1. As dangling bond backed by one each of As, Ga and In, with an S atom added, near the interface of Al₂O₃ on As-terminated In₀.₅Ga₀.₅As(001), 0.9 Å inside the In₀.₅Ga₀.₅As from interface 1, where its top As-terminated (001) surface meets Al₂O₃: HISS (remark: one site in one model; shallow levels aren't counted; a lower structure may be missing; the passivant also bonds to other atoms) stable charge across the gap of In0.5Ga0.5As -1 e